First-principles data

1. Zr2HfC3 (P-3m1, #164): GGA-PBEsol (remark: doubtful) Drude plasma energy (in the basal plane) 3.249 eV
2. rock-salt YAs, -4.5% (001) biaxial strain: GGA-PBEsol (remark: doubtful) Drude plasma energy (in the basal plane) 2.982 eV
3. 3R-CaGe2 (R-3m): r²SCAN (remark: doubtful) Drude plasma energy (in the basal plane) 1.610 eV
4. Zr2TiC3 (P-3m1): GGA-PBEsol (remark: doubtful) Drude plasma energy (in the basal plane) 3.223 eV
5. SrSi2 (R-3m, #166): r²SCAN (remark: doubtful) Drude plasma energy (in the basal plane) 1.600 eV
6. Ti2ZrC3 (I4/mmm, #139): r²SCAN (remark: doubtful) Drude plasma energy (in the basal plane) 2.808 eV
7. NiAgRh2 (I4/mmm, #139): GGA-PBEsol Drude plasma energy (in the basal plane) 6.412 eV, Drude plasma energy (along c) 4.823 eV, resistivity times mean free path, ρλ (mean over directions) 5.867 10⁻¹⁶ Ω m², resistivity times mean free path, ρλ (in the basal plane) 5.354 10⁻¹⁶ Ω m², resistivity times mean free path, ρλ (along c) 7.258 10⁻¹⁶ Ω m², Poisson's ratio (Hill average) 0.340
8. 3R-CaSi2 (R-3m), at 4 GPa: optB88-vdW (remark: doubtful) Drude plasma energy (in the basal plane) 1.949 eV